Simulation summary

- ordered In0.5Ga0.5Se0.5Te0.5 (P6_3mc, No. 186), freestanding sheet, 2L: HSE06+D3 (remark: doubtful) conduction band minimum below the vacuum level 4.32 eV